First-principles data

r²SCAN run on Zr4ZnC2 (space group Cmcm) finished: K0 = 154 GPa